Simulation summary

Within r²SCAN+rVV10, Im-3m Cr(110) on Pm-3m Ni3Si(110) is found to have a work of separation of 4.88 J/m², a shortest distance across of 2.39 Å and a contact potential of 0.219 eV.
the hexagonal ZnO(10-10)/monoclinic BiVO4(11-1) interface was studied in r²SCAN+rVV10, where its work of separation equals 0.992 J/m², its shortest distance across equals 1.97 Å and its interface dipole equals 0.467 eV.
Within r²SCAN+rVV10, the hexagonal InGaO3(11-20)/cubic CaSe(100) interface is found to have a work of separation of 1.72 J/m², a shortest distance across of 2.31 Å and an interface dipole of 0.320 eV.
the cubic LiBr(100)/cubic GaSb(100) interface was studied in r²SCAN+rVV10, where its work of separation equals 0.206 J/m², its shortest distance across equals 3.16 Å and its interface dipole equals -0.499 eV.
Within r²SCAN+rVV10, I4/mmm In(101) on P4/mmm NbIr(100), fit 3 is found to have a work of separation of 3.21 J/m², a shortest distance across of 2.72 Å and a contact potential of -0.516 eV.
the hexagonal Ho(0001)/monoclinic Y2SiO5(11-1) interface, fit 2 was studied in r²SCAN+rVV10 (remark: this method failed a lab check: work of separation), where its work of separation equals 1.63 J/m².
Within r²SCAN+rVV10, the cubic PbS(110)/orthorhombic CaPtO3(110) interface is found to have a work of separation of 1.69 J/m², a shortest distance across of 1.66 Å and an interface dipole of -1.55 eV.
Within r²SCAN+rVV10, Cmcm NbB(010) on P-6m2 WC(10-10), fit 2 is found to have a work of separation of 5.26 J/m², a shortest distance across of 2.03 Å and a contact potential of -1.32 eV.
the cubic LaSe(100)/orthorhombic Cu3Sn(001) interface was studied in r²SCAN+rVV10, where its work of separation equals 1.56 J/m², its shortest distance across equals 2.99 Å and its contact potential equals -2.33 eV.
the tetragonal In(110)/tetragonal CuMnAs(001) interface was studied in r²SCAN+rVV10, where its work of separation equals 2.33 J/m², its shortest distance across equals 2.61 Å and its contact potential equals -0.597 eV.
the tetragonal In(101)/hexagonal Ti(0001) interface was studied in r²SCAN+rVV10, where its work of separation equals 2.71 J/m², its shortest distance across equals 2.69 Å and its contact potential equals -0.674 eV.
the cubic FeCo(110)/hexagonal TaS2(0001) interface, fit 2 was studied in r²SCAN+rVV10, where its work of separation equals 2.21 J/m², its shortest distance across equals 2.21 Å and its contact potential equals -1.10 eV.
Within r²SCAN+rVV10, the orthorhombic SnS(100)/orthorhombic GeSe(100) interface is found to have a work of separation of 0.528 J/m², a shortest distance across of 3.47 Å and an interface dipole of -0.0435 eV.
Within r²SCAN+rVV10, the tetragonal NdSF(001)/cubic CaS(100) interface is found to have a work of separation of 1.21 J/m², a shortest distance across of 2.68 Å and an interface dipole of 1.66 eV.
Within r²SCAN+rVV10, the trigonal BaMg2Bi2(0001)/cubic HfO2(111) interface is found to have a work of separation of 0.751 J/m², a shortest distance across of 1.99 Å and an interface dipole of 0.293 eV.
the orthorhombic CaSnO3(001)/cubic GaAs(110) interface was studied in r²SCAN+rVV10, where its work of separation equals 1.36 J/m², its shortest distance across equals 1.96 Å and its interface dipole equals -1.27 eV.
Within r²SCAN+rVV10, the cubic AgCl(100)/tetragonal Sr2TiO4(001) interface, fit 2 is found to have a work of separation of 0.611 J/m², a shortest distance across of 2.29 Å and an interface dipole of 1.56 eV.
Within r²SCAN+rVV10, the monoclinic CuAl(11-2)/cubic RbI(100) interface (remark: this method failed a lab check: work of separation) is found to have a work of separation of 0.417 J/m².
Within r²SCAN+rVV10, Pnna SnWO4(110) on P3121 Se(10-10) is found to have a work of separation of 0.302 J/m², a shortest distance across of 2.99 Å and an interface dipole of 0.495 eV.
the orthorhombic TlAgTe(100)/cubic MgSc2S4(100) interface was studied in r²SCAN+rVV10, where its work of separation equals 0.810 J/m², its shortest distance across equals 2.59 Å and its interface dipole equals -1.61 eV.
F-43m BeTe(100) on F-43m ZnTe(100), fit 2 was studied in r²SCAN+rVV10, where its work of separation equals 0.793 J/m², its shortest distance across equals 2.38 Å and its interface dipole equals 0.225 eV.
the monoclinic Ga2O3(100)/TiO2(100) (P4_2/mnm) interface was studied in r²SCAN+rVV10, where its work of separation equals 0.819 J/m², its shortest distance across equals 1.88 Å and its interface dipole equals -0.764 eV.
Within r²SCAN+rVV10, the cubic MgIn2S4(100)/tetragonal Cu2CdSnS4(001) interface is found to have a work of separation of 0.418 J/m², a shortest distance across of 2.20 Å and an interface dipole of -0.00545 eV.
Within r²SCAN+rVV10, Cr(110) on a Sc2Si2O7(110) substrate (remark: this method failed a lab check: a work of adhesion's change between two substrates) is found to have a work of separation of 1.49 J/m², a work of adhesion (at most twice the metal's surface energy) of 1.49 J/m² and a contact angle of 122 degrees.
P63/mmc PtSn(10-10) on Pm-3m FeCo(110) was studied in r²SCAN+rVV10, where its work of separation equals 2.80 J/m², its shortest distance across equals 2.51 Å and its contact potential equals -0.504 eV.
the hexagonal BaNiO3(11-20)/cubic CaO(100) interface was studied in r²SCAN+rVV10, where its work of separation equals 0.826 J/m², its shortest distance across equals 2.29 Å and its interface dipole equals 0.617 eV.
the tetragonal CuGaSe2(110)/trigonal Ho2O2Se(0001) interface was studied in r²SCAN+rVV10, where its work of separation equals 0.550 J/m², its shortest distance across equals 1.87 Å and its interface dipole equals 1.12 eV.
Within r²SCAN+rVV10, the rhombohedral Bi3Se4(0001)/cubic PdCu3(111) interface is found to have a work of separation of 1.51 J/m², a shortest distance across of 2.36 Å and a contact potential of 0.117 eV.
Within r²SCAN+rVV10, the cubic TiN(100)/trigonal CdAs2O6(10-10) interface (remark: this method failed a lab check: work of separation) is found to have a work of separation of 2.82 J/m².
the tetragonal FePt(001)/hexagonal La(0001) interface was studied in r²SCAN+rVV10, where its work of separation equals 3.79 J/m², its shortest distance across equals 2.73 Å and its contact potential equals 1.81 eV.
Within r²SCAN+rVV10, the cubic TmIn3(100)/cubic RbH(100) interface (remark: this method failed a lab check: work of separation) is found to have a work of separation of 0.690 J/m².
Within r²SCAN+rVV10, the rhombohedral SrSn2As2(0001)/monoclinic MoTe2(001) interface is found to have a work of separation of 0.338 J/m², a shortest distance across of 3.57 Å and a contact potential of -0.988 eV.